r2SCAN+U+rVV10 gives triclinic SrCuO2(O2) (P-1) an elongation of the equilibrium morphology of 1.27, a flatness of the crystal's equilibrium form of 1.34, a Wulff area fraction of the main facet family of 32 %, a weighted surface energy γ̄ (Wulff shape) of 0.59 J m⁻², an energy of formation of a 5 nm nanocrystal of -1.254 eV per atom and a sphericity of the Wulff shape of 0.83.
r2SCAN+rVV10 predicts that tetragonal BiIn2Te4 (bismuth indium telluride) (I4/m) (remark: with most of the surface rearranged) has an elongation of the equilibrium morphology of 1.256, a flatness of the crystal's equilibrium form of 1, a weighted surface energy γ̄ (Wulff shape) of 0.34 J m⁻², an energy of formation of a 5 nm nanocrystal of -0.200 eV per atom and a sphericity of the Wulff shape of 0.94.
r2SCAN+rVV10 predicts that orthorhombic intermetallic SrPdIn4 (Cmcm) has an elongation of the equilibrium morphology of 1, a flatness of the crystal's equilibrium form of 1.02, a Wulff area fraction of the main facet family of 33 %, a weighted surface energy γ̄ (Wulff shape) of 0.939 J m⁻², an energy of formation of a 5 nm nanocrystal of -0.381 eV per atom and a sphericity of the Wulff shape of 0.96.
r2SCAN+rVV10 gives orthorhombic strontium digermanide (Pnma) an elongation of the equilibrium morphology of 1.018, a flatness of the crystal's equilibrium form of 1, a Wulff area fraction of the main facet family of 24 %, a weighted surface energy γ̄ (Wulff shape) of 0.68 J m⁻², an energy of formation of a 5 nm nanocrystal of -0.428 eV per atom and a sphericity of the Wulff shape of 0.96.
DFT-r2SCAN predicts that Na3Cu2H6 (I4/mmm) has an elongation of the equilibrium morphology of 1, a flatness of the crystal's equilibrium form of 2.38, a Wulff area fraction of the main facet family of 50 %, a weighted surface energy γ̄ (Wulff shape) of 0.38 J m⁻², an energy of formation of a 5 nm nanocrystal of -0.107 eV per atom and a sphericity of the Wulff shape of 0.82.
r2SCAN+rVV10 gives monoclinic zinc diarsenide an elongation of the equilibrium morphology of 1.16, a flatness of the crystal's equilibrium form of 1.2, a Wulff area fraction of the main facet family of 44 %, a weighted surface energy γ̄ (Wulff shape) of 0.641 J m⁻², an energy of formation of a 5 nm nanocrystal of -0.079 eV per atom and a sphericity of the Wulff shape of 0.90.
DFT-r2SCAN predicts that antiperovskite La3AlN (Pm-3m) has an elongation of the equilibrium morphology of 1, a flatness of the crystal's equilibrium form of 1, a Wulff area fraction of the main facet family of 43 %, a weighted surface energy γ̄ (Wulff shape) of 0.941 J m⁻², an energy of formation of a 5 nm nanocrystal of -0.688 eV per atom and a sphericity of the Wulff shape of 0.95.
DFT-r2SCAN gives ZrNb3C4 (R-3m) an elongation of the equilibrium morphology of 1, a flatness of the crystal's equilibrium form of 1, a Wulff area fraction of the main facet family of 100 %, a weighted surface energy γ̄ (Wulff shape) of 1.597 J m⁻², an energy of formation of a 5 nm nanocrystal of -0.565 eV per atom and a sphericity of the Wulff shape of 0.81.